Compound & Symmetry & Case & Method & Result \\
\hline
Co3LaSi2 & P6/mmm, No. 191 & - & r²SCAN & density of states at the Fermi level 0.34 per eV per atom \\
Na5TlBr6 & C2/m & - & r²SCAN+rVV10 & average electron effective mass 0.73 m0 \\
C10H14CuN2O7S2 & P-1, No. 2 & - & r²SCAN+rVV10 & electric field gradient V_zz at Cu -10.4 ×10²¹ V/m²; EFG asymmetry parameter η at the Cu site 0.21; unsigned quadrupole coupling constant (QCC) of Cu 55.1 MHz; maximum copper nuclear quadrupole resonance (NQR) frequency 27.7 MHz \\
SnCo2Hf2 & P4/mbm, No. 127 & 119Sn Mössbauer resonance & r²SCAN & Sn isomer shift relative to CaSnO3 or SnO2 1.46 mm/s; quadrupole splitting (QS) at the Sn site -0.89 mm/s; electric field gradient V_zz at Sn 10.8 ×10²¹ V/m²; EFG asymmetry parameter η at the Sn site 0.00 \\
RbVI3 & P63cm & - & HSE & computed direct band gap 3.80 eV; computed SOC-corrected band gap 3.70 eV \\
RbSr4B3O9 & Ama2, No. 40 & - & r²SCAN & minimum B–O interatomic distance 1.36 Å; minimum Sr–O interatomic distance 2.51 Å; minimum Rb–O interatomic distance 2.96 Å \\
FeTh2B10 & Pbam, No. 55 & - & r²SCAN & mean imaginary dielectric constant ε₂ due to interband transitions at wavelengths of 800 to 2500 nm 19 \\
Bi2Tl3SbTe6 & C2/m, No. 12 & - & r²SCAN+rVV10 & energy above the ground-state hull 1 meV/atom; crystal binding energy relative to isolated atoms 2.81 eV atom⁻¹; crystallographic density D_x 7.76 g/cc; energy of formation including the spin-orbit interaction -0.247 eV atom⁻¹ \\
CuRuLa2 & P21/m, No. 11 & - & r²SCAN & mean imaginary dielectric constant ε₂ due to interband transitions at wavelengths of 800 to 2500 nm 35 \\
InIr4Sc5 & P4/mmm, No. 123 & - & r²SCAN & In 5p orbital occupancy per atom 2.5; occupied In 5p band centre relative to E_F -2.55 eV \\
Sr4FePtO8 & Cmmm & - & r²SCAN+U & magnetic moment at the Fe site 3.69 Bohr magnetons; magnetic moment at the Pt site 0.26 Bohr magnetons \\
PdRh5Se8 & F-43m & - & r²SCAN & mean atomic volume 19.8 Å³/atom \\
V4OF11 & P-1 & - & r²SCAN+U & E_f -3.12 eV atom⁻¹ \\
UAcCa2O6 & R3, No. 146 & - & r²SCAN+U & n-type DOS effective mass 11 m0; effective density of states in the conduction band at 300 K 9.2e+20 per cm³; energy of the next same-spin conduction band above the lowest conduction band 0.00 eV; separation between E_c↑ and E_c↓ 0.21 eV; DOS effective mass m*_DOS (holes) 29 m0; effective valence band density of states (300 K) 3.9e+21 per cm³ \\
Bi4GaBa4 & P42/nmc, No. 137 & - & r²SCAN+rVV10 & unsigned quadrupole coupling constant (QCC) of Ga 2.52 MHz; maximum gallium nuclear quadrupole resonance (NQR) frequency 1.26 MHz; electric field gradient V_zz at Bi 55.7 ×10²¹ V/m²; EFG asymmetry parameter η at the Bi site 0.17; unsigned quadrupole coupling constant (QCC) of Bi 569 MHz; maximum bismuth nuclear quadrupole resonance (NQR) frequency 94.5 MHz \\
InAuPtSr & R3m, No. 160 & - & r²SCAN & colour parameter L* 79; colour parameter a* 3; CIELAB b* 11; C* 11 \\